With r2SCAN, we obtain for ScSbO4 in C2/m, #12 a lowest ω_opt(Γ) (< 0 if imaginary) of 104.4 cm⁻¹.
Calculations on LuNbAl4 in F-43m, #216 with HSE06 yield a lowest ω_opt(Γ) (< 0 if imaginary) of 132.9 cm⁻¹.
Calculations on TaGe2 in Fddd, #70 with PET-OMat-S (machine-learned potential) yield a lowest ω_opt(Γ) (< 0 if imaginary) of 90.51 cm⁻¹.
Calculations on Hf2Al in I4/mcm, #140 with r2SCAN yield a lowest ω_opt(Γ) (< 0 if imaginary) of 80.52 cm⁻¹.
With PET-OMat-S (machine-learned potential), we obtain for CuNbGe in I4/mmm, #139 a lowest ω_opt(Γ) (< 0 if imaginary) of 109.0 cm⁻¹.
Calculations on BeHgZnSe3 in Imm2, #44 (on the lattice of BeHgZnS3) with PBEsol yield a lowest ω_opt(Γ) (< 0 if imaginary) of -28.97 cm⁻¹.
Calculations on GaAl3As2PSb in Pm, #6 (+1% biaxial strain in the (001) plane) with PET-OMAD-S (machine-learned potential) yield a lowest ω_opt(Γ) (< 0 if imaginary) of 52.61 cm⁻¹.
Calculations on Ta4NiCo in I422, #97 with EAM (force field) yield a lowest ω_opt(Γ) (< 0 if imaginary) of 71.56 cm⁻¹.
With HSE06, we obtain for BaTiP2 in R-3m, #166 a lowest ω_opt(Γ) (< 0 if imaginary) of 109.7 cm⁻¹.
Calculations on Au2Cu3 in I4/mmm, #139 (at 3 GPa) with HSE06 yield a lowest ω_opt(Γ) (< 0 if imaginary) of 82.01 cm⁻¹.
Calculations on Mg3CdO4 in P-43m, #215 with PBEsol yield a lowest ω_opt(Γ) (< 0 if imaginary) of 136.3 cm⁻¹, a ⟨ε∞⟩ of 3.653, a direction-averaged n(0) of 1.911 and a birefringence n∥ − n⊥ relative to the optic axis of 0.000.
Calculations on MoAs2 in P-6m2 (on the lattice of CrAs2) with r2SCAN yield a lowest ω_opt(Γ) (< 0 if imaginary) of 191.5 cm⁻¹.